Calculations on the gas-phase oxygen atom transfer (OAT) reaction of OsO4 with CO forming OsO3 and CO2 with transition-state theory with Eckart tunneling on ωB97M-V//ωB97X-D3(BJ) (remark: this method missed its lab check on rates; spin-contaminated) yield a base-10 logarithm of the limiting high-pressure rate constant k_∞ in cm³ molecule⁻¹ s⁻¹ at 100 °C of -36.2, a base-10 logarithm of the limiting high-pressure rate constant k_∞ in cm³ molecule⁻¹ s⁻¹ at 200 °C of -31.2, a base-10 logarithm of the limiting high-pressure rate constant k_∞ in cm³ molecule⁻¹ s⁻¹ at 300 °C of -27.8 and a base-10 logarithm of the limiting high-pressure rate constant k_∞ in cm³ molecule⁻¹ s⁻¹ at 400 °C of -25.5.
With transition-state theory with Eckart tunneling on ωB97M-V//ωB97X-D3(BJ), we obtain for the gas-phase abstraction WH2Cp2 + H → WHCp2 + H2 (remark: not checked against measurements; in ωB97M-V at 300 °C it's limited by collisions, so only an upper bound; overstated, as the saddle lies below the reactants; strong spin-orbit coupling is left out) a base-10 logarithm of the limiting high-pressure rate constant k_∞ in cm³ molecule⁻¹ s⁻¹ at 100 °C of -8.7, a base-10 logarithm of the limiting high-pressure rate constant k_∞ in cm³ molecule⁻¹ s⁻¹ at 200 °C of -8.6, a base-10 logarithm of the limiting high-pressure rate constant k_∞ in cm³ molecule⁻¹ s⁻¹ at 300 °C of -8.6 and a base-10 logarithm of the limiting high-pressure rate constant k_∞ in cm³ molecule⁻¹ s⁻¹ at 400 °C of -8.5.
Calculations on the gas-phase reaction MoO2Br2 + Si(NH2)4 → MoO(NHSi(NH2)3)(OH)Br2 (second reactant: a molecular model of an amino group; surface modeled: silicon nitride) with transition-state theory with Eckart tunneling on PW6B95-D3(BJ)//ωB97X-D3(BJ) (ωB97X-V for some structures) (remark: not checked against measurements; another of the model's groups binds in the highest saddle, which may lie too low) yield a base-10 logarithm of the limiting high-pressure rate constant k_∞ in cm³ molecule⁻¹ s⁻¹ at 100 °C of -22.8, a base-10 logarithm of the limiting high-pressure rate constant k_∞ in cm³ molecule⁻¹ s⁻¹ at 200 °C of -21.4, a base-10 logarithm of the limiting high-pressure rate constant k_∞ in cm³ molecule⁻¹ s⁻¹ at 300 °C of -20.4 and a base-10 logarithm of the limiting high-pressure rate constant k_∞ in cm³ molecule⁻¹ s⁻¹ at 400 °C of -19.7.
Calculations on the gas-phase formation of NbCl4I and HCl from NbCl5 and HI by protonolysis with transition-state theory with Eckart tunneling on r2SCAN-D4//ωB97X-D3(BJ) (remark: the same calculation in ωB97M-V missed its lab check on rates) yield a base-10 logarithm of the limiting high-pressure rate constant k_∞ in cm³ molecule⁻¹ s⁻¹ at 100 °C of -16.1, a base-10 logarithm of the limiting high-pressure rate constant k_∞ in cm³ molecule⁻¹ s⁻¹ at 200 °C of -15.5, a base-10 logarithm of the limiting high-pressure rate constant k_∞ in cm³ molecule⁻¹ s⁻¹ at 300 °C of -15.0 and a base-10 logarithm of the limiting high-pressure rate constant k_∞ in cm³ molecule⁻¹ s⁻¹ at 400 °C of -14.6.
Calculations on the gas-phase silylation Ti(N(CH3)2)2Cl2 + SiH4 → Ti(N(CH3)2)2(SiH3)Cl + HCl with transition-state theory with Eckart tunneling on PBE0-D3(BJ)//ωB97X-D3(BJ) (remark: not checked against measurements) yield a base-10 logarithm of the limiting high-pressure rate constant k_∞ in cm³ molecule⁻¹ s⁻¹ at 100 °C of -38.3, a base-10 logarithm of the limiting high-pressure rate constant k_∞ in cm³ molecule⁻¹ s⁻¹ at 200 °C of -33.1, a base-10 logarithm of the limiting high-pressure rate constant k_∞ in cm³ molecule⁻¹ s⁻¹ at 300 °C of -29.6 and a base-10 logarithm of the limiting high-pressure rate constant k_∞ in cm³ molecule⁻¹ s⁻¹ at 400 °C of -27.1.
Calculations on the gas-phase addition reaction of OsO4 with HCHO giving OsO2(HCOO)(OH) with transition-state theory with Eckart tunneling on r2SCAN-D4//ωB97X-D3(BJ) (remark: not checked against measurements; may be far slower at low pressure) yield a base-10 logarithm of the limiting high-pressure rate constant k_∞ in cm³ molecule⁻¹ s⁻¹ at 100 °C of -22.4, a base-10 logarithm of the limiting high-pressure rate constant k_∞ in cm³ molecule⁻¹ s⁻¹ at 200 °C of -20.5, a base-10 logarithm of the limiting high-pressure rate constant k_∞ in cm³ molecule⁻¹ s⁻¹ at 300 °C of -19.2 and a base-10 logarithm of the limiting high-pressure rate constant k_∞ in cm³ molecule⁻¹ s⁻¹ at 400 °C of -18.2.
Calculations on the gas-phase formation of MoO2(OOH)Cl and HCl from MoO2Cl2 and H2O2 by protonolysis with transition-state theory with Eckart tunneling on ωB97M-V//ωB97X-D3(BJ) (remark: this method missed its lab check on rates) yield a base-10 logarithm of the limiting high-pressure rate constant k_∞ in cm³ molecule⁻¹ s⁻¹ at 100 °C of -21.0, a base-10 logarithm of the limiting high-pressure rate constant k_∞ in cm³ molecule⁻¹ s⁻¹ at 200 °C of -19.6, a base-10 logarithm of the limiting high-pressure rate constant k_∞ in cm³ molecule⁻¹ s⁻¹ at 300 °C of -18.7 and a base-10 logarithm of the limiting high-pressure rate constant k_∞ in cm³ molecule⁻¹ s⁻¹ at 400 °C of -18.0.
Calculations on the ligand-exchange pathway from CuI + SiH2Cl2 to CuCl + SiH2ClI in the gas phase with transition-state theory with Eckart tunneling on r2SCAN-D4//ωB97X-D3(BJ) (remark: not checked against measurements) yield a base-10 logarithm of the limiting high-pressure rate constant k_∞ in cm³ molecule⁻¹ s⁻¹ at 100 °C of -17.4, a base-10 logarithm of the limiting high-pressure rate constant k_∞ in cm³ molecule⁻¹ s⁻¹ at 200 °C of -15.6, a base-10 logarithm of the limiting high-pressure rate constant k_∞ in cm³ molecule⁻¹ s⁻¹ at 300 °C of -14.5 and a base-10 logarithm of the limiting high-pressure rate constant k_∞ in cm³ molecule⁻¹ s⁻¹ at 400 °C of -13.6.
With transition-state theory with Eckart tunneling on PW6B95-D3(BJ)//ωB97X-D3(BJ), we obtain for the gas-phase reaction H2O + Si(NH2)(OSiH3)3 → NH3 + Si(OH)(OSiH3)3 (second reactant: a molecular model of an amino group on oxide; surface modeled: silicon oxynitride) (remark: not checked against measurements) a base-10 logarithm of the limiting high-pressure rate constant k_∞ in cm³ molecule⁻¹ s⁻¹ at 100 °C of -27.5, a base-10 logarithm of the limiting high-pressure rate constant k_∞ in cm³ molecule⁻¹ s⁻¹ at 200 °C of -24.9, a base-10 logarithm of the limiting high-pressure rate constant k_∞ in cm³ molecule⁻¹ s⁻¹ at 300 °C of -23.1 and a base-10 logarithm of the limiting high-pressure rate constant k_∞ in cm³ molecule⁻¹ s⁻¹ at 400 °C of -21.9.
Calculations on Pt(acac)2 + AlH3 → PtH(acac) + AlH2(acac) (ligand exchange, gas phase) (acac: acetylacetonate) with transition-state theory with Eckart tunneling on ωB97M-V//ωB97X-D3(BJ) (remark: not checked against measurements; a far lower saddle may exist; overstated, as the saddle lies below the reactants) yield a base-10 logarithm of the limiting high-pressure rate constant k_∞ in cm³ molecule⁻¹ s⁻¹ at 100 °C of -10.5, a base-10 logarithm of the limiting high-pressure rate constant k_∞ in cm³ molecule⁻¹ s⁻¹ at 200 °C of -11.0, a base-10 logarithm of the limiting high-pressure rate constant k_∞ in cm³ molecule⁻¹ s⁻¹ at 300 °C of -11.4 and a base-10 logarithm of the limiting high-pressure rate constant k_∞ in cm³ molecule⁻¹ s⁻¹ at 400 °C of -11.6.
With transition-state theory with Eckart tunneling on PBE0-D3(BJ)//ωB97X-D3(BJ), we obtain for the ligand-exchange pathway from Rh(CH2CHCH2)3 + BCl3 to Rh(CH2CHCH2)2Cl + BCl2CH2CHCH2 in the gas phase (remark: not checked against measurements; overstated, as the saddle lies below the reactants) a base-10 logarithm of the limiting high-pressure rate constant k_∞ in cm³ molecule⁻¹ s⁻¹ at 100 °C of -14.1, a base-10 logarithm of the limiting high-pressure rate constant k_∞ in cm³ molecule⁻¹ s⁻¹ at 200 °C of -14.5, a base-10 logarithm of the limiting high-pressure rate constant k_∞ in cm³ molecule⁻¹ s⁻¹ at 300 °C of -14.7 and a base-10 logarithm of the limiting high-pressure rate constant k_∞ in cm³ molecule⁻¹ s⁻¹ at 400 °C of -14.8.
Calculations on the ligand-exchange pathway from Si(OCH3)4 + Al(CH3)3 to Si(CH3)(OCH3)3 + Al(CH3O)(CH3)2 in the gas phase with transition-state theory with Eckart tunneling on PBE0-D3(BJ)//ωB97X-D3(BJ) (remark: not checked against measurements) yield a base-10 logarithm of the limiting high-pressure rate constant k_∞ in cm³ molecule⁻¹ s⁻¹ at 100 °C of -20.5, a base-10 logarithm of the limiting high-pressure rate constant k_∞ in cm³ molecule⁻¹ s⁻¹ at 200 °C of -19.6, a base-10 logarithm of the limiting high-pressure rate constant k_∞ in cm³ molecule⁻¹ s⁻¹ at 300 °C of -18.9 and a base-10 logarithm of the limiting high-pressure rate constant k_∞ in cm³ molecule⁻¹ s⁻¹ at 400 °C of -18.4.